Calculated properties

crystal	space group	case	functional	remark	result
H-covered Si(111) with one H adsorbed on each first-layer Si atom	-	one impact of a neutral 25 eV Ar atom, normal incidence at 0 K, aimed 0.1 Å off the highest Si, the path missing an H 1.5 Å above the top by 0.10 Å and a top-level Si by 0.10 Å, z measured downward from the host's highest atom, negative above it	r2SCAN molecular dynamics	one trajectory, not a mean	slab KE at t = 349 fs 1.65 eV
amorphous SiO2 with an OH coverage of 4.1 nm⁻²	-	etch step (*O)2Si(OH)2 + H2O(g) → (*O)Si(OH)3 + *OH (H2O breaking the Si-O back bond), Si site, starting Si-O bonds (Å): 1.60, 1.63, 1.64, 1.64, cell 1.45 nm²	rev-vdW-DF2//r2SCAN+rVV10	r2SCAN+rVV10 missed its lab check on barriers; a higher saddle may lie on the way; one patch of a glass that a learned potential made; one site of one small amorphous model; the surface is metastable, as it has a lower form	backward reaction barrier 0.92 eV
Al2O3/In-terminated InP(001)	-	P atom (bonded to 1 P at 2.16 Å and 3 In at 2.48 to 2.70 Å; bonded to the added P; 2.4 Å into the InP from the interface) at P on In's site (charge +2; 0.4 Å into the InP from the interface) in a stack	hybrid DFT (HSE06)	one small model of the interface; includes a wider rearrangement of the stack; atoms move off their sites	ground-state intrinsic atomic orbital (IAO) charge on the phosphorus atom -0.28 e
AlSc	Pm-3m	freestanding 0.84 nm (100) film, 5 atomic planes, both outermost planes Al, [010] transport at 300 K	DFT (r2SCAN)	not checked against measurements	Sharvin conductance per unit width 4.74 G₀/nm; Sharvin conductance per unit cross section GSh/A 0.435 ×10¹⁵ S/m²; ratio of ballistic conductance per cross-sectional area to that of the bulk 1.15; ratio of electrical conductivity to that of the bulk for a common constant relaxation time 1.28
N2TaTi	I41/amd	Au diffusion by exchange with a vacancy, ordered alloy, substitutional on the N site, paired with a N vacancy	RPBE on r2SCAN geometries	the same calculation in r2SCAN missed its lab check	extrinsic diffusion activation energy (fixed vacancy concentration) 2.12 eV
bare Ir(111)	-	reaction OMe* → O* + CH3* (ligand's decomposition on a metal; following MeOH → OMe* + H), 1.02 nm² cell	r2SCAN+rVV10	not checked against measurements	activation barrier from the start of the path 1.45 eV; backward reaction barrier 1.70 eV
interstitial O atom in the vicinity of the a-Al2O3/a-InGaZnO4 interface	-	distance to interface 2 = 0.9 Å, in a-Al2O3, CN(O) = 2 at q = +2, CN(Al) = 3 at q = -2	TASK	one site in one model; a metastable level in HSE06; not converged with the cell's size; the same calculation in HSE06 missed its lab check	(0/-1) charge transition level above the a-InGaZnO4 VBM 1.20 eV
V_O close to the interface of SiO2 with unstrained Si0.75Ge0.25(001)	-	3.1 Å from interface 1 in a-SiO2, coordinated by 2 Si	TASK	one site in one model; not converged with the cell's size; the same calculation in HSE06 missed its lab check	effective correlation energy U for defect charge q = +1 -1.79 eV
diamond (carbon)	-	Be-O pair (Be_C–O_C), charge -1, spin 1/2, about Cs symmetry, nucleus: C with 3 C at 1.48 to 1.49 Å, with the most spin	hybrid DFT (HSE06)	-	isotropic ¹³C hyperfine coupling constant 165 MHz; axial component b of the carbon-13 hyperfine tensor (A∥ = a + 2b) 79.2 MHz; Voronoi spin population of the atom 0.675 electrons; atomic s spin population ρs (PAW sphere) 0.037 electrons; p-orbital spin population in the atom's PAW sphere 0.433 electrons
Ti2AlC	P63/mmc	Cl trapped at a vacancy of Ti	r2SCAN+rVV10 on rescaled r2SCAN geometries	not checked against measurements; the lone vacancy reconstructs, with one Al atom moved from its own site to a site of Ti	base-10 logarithm of the number of vacancies per host atom needed to bind half of the chlorine atoms at 100 °C -51.3; base-10 logarithm of the number of vacancies per host atom needed to bind half of the chlorine atoms at 400 °C -28.9; base-10 logarithm of the number of vacancies per host atom needed to bind half of the chlorine atoms at 800 °C -18.5
α-In2Se3-type monolayer of AlGaS2Se with S-Al-Se-Ga-S stacking from the bottom	-	fixed-cell uniform reversal beginning at 4-fold metal down, 6-fold up, s measured as path length over all atoms, polar form with bottom 4-fold metal	r2SCAN+rVV10	not checked against measurements	ΔE(s = 2.49 Å) -83.3 meV per 5-atom cell; ΔE(s = 2.82 Å) -130.2 meV per 5-atom cell; ΔE(s = 3.16 Å) -175.7 meV per 5-atom cell; ΔE(s = 3.57 Å) -238.1 meV per 5-atom cell; ΔE(s = 3.92 Å) -291.1 meV per 5-atom cell; ΔE(s = 4.25 Å) -328.5 meV per 5-atom cell
a-GaZnO (Ga:Zn = 2:1)	-	O atom (bonded to 2 Ga and 1 Zn; 2.76 Å from the defect) at interstitial H (charge +1; as a hydroxyl; nearest metals Ga at 2.3 Å, Ga at 2.5 Å, Ga at 2.5 Å, Ga at 2.7 Å and Zn at 2.8 Å)	DFT (r2SCAN)	such values missed their lab check; a learned potential made the glass; includes a lasting rearrangement of the glass	¹⁷O C_Q 5.19 MHz; quadrupolar asymmetry 0.82
MoSi2	I4/mmm	randomly placed Mo atoms on Si sites, 5.8 per 100 lattice sites, or 9% of the Si sites, begun with parallel moments, atoms at rest, averaged over directions, two spin channels in parallel	LDA + Kubo-Greenwood on PBEsol geometries	the true value may be far higher, owing to localization; the host has few or slow carriers, so it may be off severalfold; run without spin, though such a defect may be magnetic; relaxed without spin	residual resistivity ρ0 388 μΩ cm; ratio of residual resistivity ρ0 to defect content 67 μΩ cm per % of sites
a-InGaO (In:Ga = 3:1)	-	In atom (bonded to 5 O; 3.85 Å from the defect) at an O vacancy holding one H (charge -1; as H on metal; the missing O was bonded to 4 In; nearest metals In at 1.7 Å, In at 2.3 Å, In at 2.4 Å, In at 2.7 Å and In at 3.2 Å)	DFT (r2SCAN)	not checked against measurements; a learned potential made the glass; it may ionize in a larger cell; metals trap two of the electrons, and in HSE06 such forms are almost never as stable as charge +1; without the cell's charged background, about 0.2 eV higher per unit of positive charge; with the core hole its sign may differ	In 1s XPS binding energy shift (initial-state approximation) referenced to the mean of all In sites in the defect-free film -0.02 eV; In 1s binding energy shift in the initial-state approximation, relative to the same atom without the defect -0.12 eV
zirconium silicate (ZrSiO4)	I41/amd	N-P pair (N_O–P_Si), defect charge 0, Cs point symmetry	RPBE at r2SCAN's lattice	-	length of the defect's N-P bond 1.566 Å
amorphous 3:2:1 indium-gallium-zinc oxide	-	O atom (bonded to 1 In, 1 Ga and 2 Zn; 2.82 Å from the defect) at interstitial H (charge +1; as a hydroxyl; nearest metals Zn at 2.4 Å, Ga at 2.5 Å, Zn at 2.5 Å, In at 2.9 Å and In at 3.1 Å)	HSE06 on r2SCAN geometries	such values missed their lab check; a learned potential made the glass	¹⁷O C_Q -3.19 MHz